DFT results

Within PBEsol, ZrTaSi4 [Amm2] is found to have a ρ<sub>calc</sub> of 6.884 g/cm^3, a ⟨d<sub>NN</sub>⟩ of 2.542 Å, a unit cell dimension a of 3.628 Å, a cell length b of 3.612 Å, a unit-cell edge length c of 14.16 Å and an average nearest-neighbor distance at the 10-coordinate Zr site of 2.771 Å. TiCoCuAl [Pmmm] was studied in PBE, where its ρ<sub>calc</sub> equals 6.250 g/cm^3, its ⟨d<sub>NN</sub>⟩ equals 2.526 Å, its unit cell dimension a equals 2.986 Å, its cell length b equals 4.075 Å, its unit-cell edge length c equals 4.309 Å and its average nearest-neighbor distance at the 12-coordinate Cu site equals 2.704 Å. VW2MoS8 [P3m1] was studied in PBE+D3(BJ), where its ρ<sub>calc</sub> equals 6.226 g/cm^3, its ⟨d<sub>NN</sub>⟩ equals 2.390 Å, its unit cell dimension a equals 3.150 Å, its unit-cell edge length c equals 23.93 Å and its average nearest-neighbor distance at the 6-coordinate V site equals 2.348 Å. fluorite-type SrCl2 [Fm-3m] was studied in PBEsol, where its ρ<sub>calc</sub> equals 3.193 g/cm^3, its ⟨d<sub>NN</sub>⟩ equals 2.991 Å, its unit cell dimension a equals 6.909 Å and its average nearest-neighbor distance at the 4-coordinate Cl site equals 2.991 Å. Measurements on SrCl2 (Fm-3m) find a density of 3.052 g/cm³ (fluorite, 300 K, X-ray density) and a = 6.98 Å (C1 (fluorite or antifluorite type)). Within PBEsol, CoPtNi<sub>2</sub> [Cmmm] is found to have a ρ<sub>calc</sub> of 13.10 g/cm^3, a ⟨d<sub>NN</sub>⟩ of 2.544 Å, a unit cell dimension a of 5.088 Å, a cell length b of 7.128 Å, a unit-cell edge length c of 2.597 Å and an average nearest-neighbor distance at the 12-coordinate Co site of 2.554 Å. Within PBE, Na<sub>3</sub>TaSe<sub>4</sub> [I-43m] is found to have a ρ<sub>calc</sub> of 4.407 g/cm^3, a ⟨d<sub>NN</sub>⟩ of 2.672 Å, a unit cell dimension a of 7.527 Å and an average nearest-neighbor distance at the 4-coordinate Ta site of 2.425 Å. Within PBEsol, Cu3Au-type PdAu<sub>3</sub> is found to have a ρ<sub>calc</sub> of 17.72 g/cm^3, a ⟨d<sub>NN</sub>⟩ of 2.848 Å, a unit cell dimension a of 4.028 Å and an average nearest-neighbor distance at the 12-coordinate Au site of 2.848 Å. Cs<sub>2</sub>TaNbO<sub>6</sub> [Pmm2] was studied in PBEsol, where its ρ<sub>calc</sub> equals 5.963 g/cm^3, its ⟨d<sub>NN</sub>⟩ equals 2.107 Å, its unit cell dimension a equals 3.821 Å, its cell length b equals 7.643 Å, its unit-cell edge length c equals 6.060 Å and its average nearest-neighbor distance at the 12-coordinate Cs site equals 3.310 Å. Within PBEsol, HfCoNiSi<sub>2</sub> [I-4m2] is found to have a ρ<sub>calc</sub> of 8.945 g/cm^3 and a ⟨d<sub>NN</sub>⟩ of 2.356 Å. Within LDA, Ti3NbAl2C2 [P-3m1] (P-3m1 order with 0% unlike pairs) is found to have a ρ<sub>calc</sub> of 4.837 g/cm^3, a ⟨d<sub>NN</sub>⟩ of 2.281 Å, a unit cell dimension a of 3.029 Å and a unit-cell edge length c of 27.17 Å. Within LDA, Fe<sub>4</sub>C [Pm-3m] is found to have a ρ<sub>calc</sub> of 8.069 g/cm^3, a ⟨d<sub>NN</sub>⟩ of 1.974 Å, a unit cell dimension a of 3.645 Å and an average nearest-neighbor distance at the 6-coordinate C site of 1.823 Å. Pd<sub>3</sub>Au<sub>5</sub> [P4mm] was studied in PBE, where its ρ<sub>calc</sub> equals 16.00 g/cm^3, its ⟨d<sub>NN</sub>⟩ equals 2.838 Å, its unit cell dimension a equals 2.887 Å, its unit-cell edge length c equals 16.23 Å and its mean first-shell distance ⟨R⟩ for the Pd site equals 2.903 Å. Within PBE, MnFePdNi [Pmmm] is found to have a ρ<sub>calc</sub> of 8.724 g/cm^3, a ⟨d<sub>NN</sub>⟩ of 2.627 Å, a unit cell dimension a of 3.648 Å, a cell length b of 3.781 Å, a unit-cell edge length c of 3.807 Å and an average nearest-neighbor distance at the 12-coordinate Pd site of 2.649 Å. BaSnRu<sub>2</sub>O<sub>6</sub> [P4/mmm] was studied in PBE, where its ρ<sub>calc</sub> equals 7.182 g/cm^3, its ⟨d<sub>NN</sub>⟩ equals 2.152 Å, its unit cell dimension a equals 4.012 Å, its unit-cell edge length c equals 7.960 Å and its average nearest-neighbor distance at the 12-coordinate Sn site equals 2.775 Å. Within LDA, Ir<sub>4</sub>GeSi<sub>3</sub> [R3] is found to have a ρ<sub>calc</sub> of 14.48 g/cm^3, a ⟨d<sub>NN</sub>⟩ of 2.465 Å, a unit cell dimension a of 6.676 Å, a unit-cell edge length c of 8.253 Å and an average nearest-neighbor distance at the 13-coordinate Ir site of 2.726 Å. Within PBE, Ti2CoSi [F-43m] (-2% biaxial strain in the (001) plane) is found to have a ρ<sub>calc</sub> of 5.660 g/cm^3, a ⟨d<sub>NN</sub>⟩ of 2.593 Å, a shortest Co–neighbor distance in the first coordination shell of 2.593 Å, a longest Co–neighbour distance in the first coordination sphere of 2.593 Å and a lattice strain Δd/d<sub>0</sub> of the (001) planes of 2.301 %. ZnPt [Pm-3m] was studied in PBEsol, where its ρ<sub>calc</sub> equals 15.51 g/cm^3, its ⟨d<sub>NN</sub>⟩ equals 2.626 Å, its unit cell dimension a equals 3.032 Å and its average nearest-neighbor distance at the 8-coordinate Zn site equals 2.626 Å. Within PBEsol, PtCu [P4/mmm] is found to have a ρ<sub>calc</sub> of 16.10 g/cm^3, a ⟨d<sub>NN</sub>⟩ of 2.630 Å, a unit cell dimension a of 2.737 Å, a unit-cell edge length c of 3.563 Å and a shortest Pt–X distance (X any atom) of 2.630 Å. In the lab, PtCu (hongshiite, R-3m) shows a density of 15.63 g/cm³. Ge<sub>4</sub>S<sub>4</sub>SeTe<sub>3</sub> [R3m] was studied in PBEsol, where its ρ<sub>calc</sub> equals 5.236 g/cm^3, its ⟨d<sub>NN</sub>⟩ equals 2.541 Å, its unit cell dimension a equals 7.142 Å, its unit-cell edge length c equals 18.97 Å and its mean first-shell distance ⟨R⟩ for the Ge site equals 2.571 Å. Within PBEsol, Sn<sub>7</sub>Si<sub>5</sub> [C2] is found to have a ρ<sub>calc</sub> of 4.801 g/cm^3, a ⟨d<sub>NN</sub>⟩ of 2.538 Å, a unit cell dimension a of 13.59 Å, a cell length b of 6.084 Å, a unit-cell edge length c of 8.557 Å and an angle β between the conventional lattice vectors a and c of 108.2 degrees. Within PBEsol, AgMgBO3 [P63/mmc] is found to have a ρ<sub>calc</sub> of 5.055 g/cm^3, a ⟨d<sub>NN</sub>⟩ of 1.698 Å, a unit cell dimension a of 5.100 Å, a unit-cell edge length c of 5.571 Å and an average nearest-neighbor distance at the 8-coordinate Ag site of 2.610 Å. Mo3Nb2Cr3N8 [Pm] was studied in PBEsol (remark: not the ground state), where its ρ<sub>calc</sub> equals 8.074 g/cm^3, its ⟨d<sub>NN</sub>⟩ equals 2.059 Å, its unit cell dimension a equals 5.108 Å, its cell length b equals 2.964 Å, its unit-cell edge length c equals 10.21 Å and its angle β between the conventional lattice vectors a and c equals 99.25 degrees. Fe<sub>3</sub>PtCo [P4mm] was studied in PBEsol, where its ρ<sub>calc</sub> equals 11.66 g/cm^3, its ⟨d<sub>NN</sub>⟩ equals 2.487 Å, its unit cell dimension a equals 2.755 Å, its unit-cell edge length c equals 15.81 Å and its average nearest-neighbor distance at the 12-coordinate Co site equals 2.532 Å. Within LDA, NaNbO<sub>3</sub> [Pna2<sub>1</sub>] is found to have a ρ<sub>calc</sub> of 4.791 g/cm^3, a ⟨d<sub>NN</sub>⟩ of 2.001 Å, a unit cell dimension a of 5.466 Å, a cell length b of 5.380 Å, a unit-cell edge length c of 7.728 Å and a shortest Nb–X distance (X any atom) of 1.895 Å. Experiment gives NaNbO3 (orthorhombic, Pbcm) a density of 4.55 g/cm³.